Computed values

formula & symmetry & case & theory & remark & result \\
\hline
H interstitial in 2:1:3 (In:Ga:Zn) amorphous In-Ga-Zn oxide & - & model 6 (162 atoms/cell) & HSE06 (relaxed in HSE06) & a learned potential made the glass; not checked against measurements; the RPA puts such levels lower in energy & transition level below conduction band (+1/-1, between each charge's most stable site, counting only the hydride at -1) -1.15 eV; transition level below conduction band (+1/-1, between each charge's most stable site) -0.95 eV \\
ZnInGaO4 & R3m & W on Zn's site, ordered model, charge +4, no free-carrier scattering, 1e20 defects/cm³, averaged over directions & HSE06 (partly with r2SCAN force constants) + T-matrix and Boltzmann transport & the same calculation in r2SCAN missed its lab check on dopants that give free carriers; the real, disordered material conducts heat much less well & lattice thermal conductivity at 300 K (with only the defect's mass change) 19.6 W/(m K) \\
Rh(111) (clean surface) & - & surface Rh atom (bonded to H and 9 Rh; level with the adsorbate-free surface's top heavy atom; one of 4 alike) beside reacted H2 (split into 2 × H (on Rh)), surface coverage 1.01 nm⁻² & PBEsol ΔSCF on r2SCAN+rVV10 geometries & other products may be lower & core-level Rh 3d5/2 binding energy (from the Fermi level, calibrated to one measured line) 306.76 eV; core-level Rh 3d5/2 binding-energy shift (relative to the substrate's own line) -0.45 eV \\
H interstitial near SiO2 on both polar faces of Al0.25Ga0.75N & - & 4.8 Å into the Al0.25Ga0.75N from interface 2, the N face, (000-1), of Al0.25Ga0.75N against SiO2, bonded to 1 N at charge +1, bonded to 2 Al + 1 Ga at charge -1, Fermi level at the VBM of Al0.25Ga0.75N, against H2 molecules & r2SCAN & one site in one model; not checked against measurements & formation energy (charge +1) -0.47 eV; formation energy (charge 0) 2.84 eV; formation energy (charge -1) 4.22 eV \\
Ir & Fm-3m & free-standing 0.77 nm thick (100) film, 4 atomic layers, with 6.7 N atoms/nm² adsorbed in an ordered layer on the top face & r2SCAN & this method missed its lab check on elements' work functions & work function (mean of the top and bottom faces) 5.46 eV \\
methylated amorphous SiO2 with 2.8 × 10¹⁴ Si-CH3/cm² and 1.4 × 10¹⁴ OH/cm² (SiOCH model) & - & trichloro(cyclopentadienyl)hafnium adsorbed, 1.45 nm² of surface per supercell & r2SCAN+rVV10 & one patch of a glass that a learned potential made; the slab may have a lower form & shortest distance from the molecule's Hf to the surface's O 2.35 Å; shortest distance from the molecule's Cl to the surface's H 2.12 Å; elongation of the molecule's most stretched Hf-Cl bond on adsorption 5 %; net Bader charge of the adsorbed molecule 0.00 e \\
monoclinic hafnium dioxide & P2_1/c & arsenic-for-hafnium substitution, total spin moment of 1 μB in the -2 charge state and 0 μB in the -3 charge state & HISS & one charge is never the lowest (negative U); the same atoms are lower as another defect; such values missed their lab check & relaxation energy (charge -2, from the geometry of charge -3) 1.36 eV; Huang Rhys factor (charge -2, from the geometry of charge -3) 45; effective phonon energy (charge -2, along the -2/-3 configuration coordinate) 26 meV; relaxation energy (charge -3, from the geometry of charge -2) 1.34 eV; Huang Rhys factor (charge -3, from the geometry of charge -2) 40; effective phonon energy (charge -3, along the -2/-3 configuration coordinate) 29 meV \\
SiBrCH3* → CH3* + SiBr* on TiSi2(021) (C49, Si-term., a < c < b) & - & - & r2SCAN+rVV10//rev-vdW-DF2 & the same calculation in rev-vdW-DF2 missed its lab check & activation barrier from the adsorbed reactant 1.33 eV \\
amorphous multicomponent oxide with In, Ga and Zn cations in a mole ratio of 2:2:1 & - & Ga atom (neighbours O at 1.88, 1.91, 1.97 and 2.00 Å; H at 1.75 Å; nearest metal Zn at 2.71 Å; 1.75 Å from the defect) at interstitial H (charge -1; as H on metal; nearest metals Ga at 1.8 Å, Zn at 1.9 Å, In at 2.0 Å, Ga at 3.3 Å and Zn at 3.7 Å) & HSE06 on r2SCAN geometries & such values missed their lab check; a learned potential made the glass; usually not the lowest form at this charge & quadrupole coupling C_Q of ⁷¹Ga 16.0 MHz; field-gradient asymmetry η 0.62 \\
gaseous ZnMe2 & - & name: dimethylzinc & PBE0-D3(BJ)//ωB97X-D3(BJ) & not checked against measurements & adiabatic ionization energy 8.81 eV \\
InF3(01-12) & - & reaction InH* + F* + SiH4(g) → InH2* + SiH3F(g) at a top In atom (originally bonded to 6 F), 1.17 nm² cell & rev-vdW-DF2//r2SCAN+rVV10 & not checked against measurements; a state may be metastable & reaction energy of the ligand's uptake -0.41 eV \\
SiO2 on (111)-oriented Si & - & Si atom (bonded to 3 O at 1.62 to 1.63 Å and 1 Si at 2.38 Å; 1.3 Å from the defect's centre; 6.0 Å into the amorphous SiO2 from the interface) at an O vacancy (charge 0; 5.1 Å into the amorphous SiO2 from the interface) in a stack & r2SCAN ΔSCF on HSE06 geometries & atoms' shifts narrowly missed their lab check; one small model of the interface; the frozen core made Si's shifts 12% too large in test molecules & core-level Si 2p binding-energy shift (relative to the same atom without the defect) -0.66 eV \\
amorphous Si3N4 with 4.3 NH2 and 4.3 NH per nm² & - & tetraisopropoxohafnium adsorbed on a full inhibitor layer of acetylacetone (enol) (bound by Hacac + NH2* → C5H7O2* + NH3; 3.4 per nm²), less one molecule per cell,, 1.16 nm² cell & transition-state theory on r2SCAN+rVV10 & not checked against measurements; crowded by its periodic images; one patch of a glass that a learned potential made; the slab has a lower form; with estimated vibrations & Arrhenius activation energy of molecular desorption (250 °C) 1.33 eV; log10 of the prefactor of molecular desorption in s⁻¹ (250 °C) 23.2; log10 of the rate constant of molecular desorption in s⁻¹ (150 °C) 7.3; log10 of the rate constant of molecular desorption in s⁻¹ (250 °C) 10.3; log10 of the rate constant of molecular desorption in s⁻¹ (350 °C) 12.4 \\
the reaction Ru(cyclo[C(CHCH3)CHCHCHCH])* → Ru* + cyclo[C(CHCH3)CHCHCHCH]* on Ru(0001) & - & - & rev-vdW-DF2 & this method missed its lab check; the barrier may be too low, as DFT didn't follow the whole path & activation barrier from the adsorbed reactant 0.45 eV \\
the reaction Al(CH3CH(CH2)CH3)3Cl* → Al(CH3CH(CH2)CH3)3* + Cl* on Al/Rh-terminated RhAl(110) & - & - & harmonic transition-state theory on optB88-vdW//rev-vdW-DF2 & the same calculation in rev-vdW-DF2 missed its lab check on barriers; the barrier may be too low, as DFT didn't follow the whole path & log10 of the forward rate constant in s⁻¹ (200 °C) 8.9; log10 of the forward rate constant in s⁻¹ (300 °C) 9.7; log10 of the forward rate constant in s⁻¹ (400 °C) 10.2; log10 of the backward rate constant in s⁻¹ (300 °C, per site at unit coverages) 7.4 \\
reaction 3 Rh(CH2CHCH2)(CO)2(g) + 4 SiH3CH3(g) → Rh3Si4(s) + 13/3 CH3CHCH2(g) + 6 CO(g) + 13/2 H2(g) & - & - & rev-vdW-DF2 & this method missed its lab check, putting depositions too far uphill & electronic reaction energy -0.86 eV; reaction free energy with each gas at 1 bar (200 °C) -7.12 eV; reaction free energy with each gas at 1 bar (300 °C) -8.30 eV; reaction free energy with each gas at 1 bar (400 °C) -9.48 eV \\
polar Pca2₁ Hf0.5Zr0.5O2 containing Gd on 6.25% of cation sites together with compensating O-site vacancies on 1.56% of O sites & - & (111) film, -3% biaxial strain, Hf15Zr15Gd2O63 SQS cell, single domain, axis 1 = long axis, axis 3 ∥ P (fluorite reference) & LDA & not checked against measurements & elastic constant C11 429 GPa; elastic constant C22 405 GPa; elastic constant C33 377 GPa; elastic constant C23 141 GPa; elastic constant C13 175 GPa; elastic constant C12 204 GPa \\
an N vacancy near the interface of Si3N4 on the polar faces of GaN & - & 5.5 Å into the amorphous Si3N4 from interface 1, the Ga face, (0001), of GaN against Si3N4, at a site bonded to 3 Si & HISS & one site in one model; includes a wider rearrangement of the stack; the defect moves or rebonds away from this site; not converged with the cell's size; the same calculation in HSE06 missed its lab check & effective correlation energy U (charge 0) -1.46 eV \\
alpha-germanium monoselenide & - & nickel-for-germanium substitution, each chemical potential set to the energy per atom of the pure element & rev-vdW-DF2 with HSE06 band edges & not checked against measurements & formation energy with Fermi level in mid gap 1.03 eV; most stable charge with Fermi level in mid gap -2 e \\
fluorosilicate glass (SiOF) with 7% F (modelled as Si36F8O68) & - & one Ne atom, at one cell's bottleneck, in a ring of 11 Si and 11 O atoms, centred 2.17 Å from the nearest atom of the undisturbed glass, closest contact Ne to O 2.53 Å & rev-vdW-DF2 on r2SCAN+rVV10 geometries & not checked against measurements; the glass is a bond-switching model & barrier to permeation (highest point of the easiest path through the glass, relative to the free gas) 0.27 eV; barrier to diffusion (highest point of the easiest path through the glass, relative to the lowest site) 0.37 eV \\
wurtzite AlN containing 27.1 at.% scandium relative to total cations & - & single-domain (0001) epitaxial film, 0% biaxial strain, alloy modeled by one Al35Sc13N48 SQS & r2SCAN & not checked against measurements & piezoelectric constant e33 2.16 C/m²; piezoelectric constant e31 -0.69 C/m²; piezoelectric constant e15 -0.25 C/m²; piezoelectric constant e31,f of a clamped film -1.83 C/m² \\
Mo(110), with half a layer of O in threefold hollows (2×1) & - & Hf atom (bonded to 4 F, and to 2 O of the surface) of intact adsorbed HfF4, coverage 0.89 per nm² & PBEsol ΔSCF on r2SCAN+rVV10 geometries & not checked against measurements; less sure for a transition metal in a compound & core-level Hf 4f7/2 binding-energy shift (relative to Hf bonded to 4 F in gaseous HfF4, after adding the adsorbate-free surface's work function) -2.99 eV \\
initially clean diamond(100)-(2×1) with symmetric dimers after adsorption of 23.7 O atoms per nm² & - & removal of one surface atom as CO2(g), periodic surface cell, 1.01 nm² in area & RPBE//r2SCAN+rVV10 & not checked against measurements; a rebuilt layer, which a real surface needn't reach; an upper bound; r2SCAN+rVV10's magnetism here may be an artefact & removal energy (at the easiest site found, with any ligands taken from the surface) 0.10 eV \\
Co(CH3C(O)CHC(CH2)O)(acac)2 adsorbed on Si-terminated CoSi2(111) & - & acac: acetylacetonate & optB88-vdW//rev-vdW-DF2 & the same calculation in rev-vdW-DF2 missed its lab check; some starts fell apart, so it may be short-lived & formation energy (against Co(s), CH4(g), H2O(g) and H2(g)) 13.63 eV \\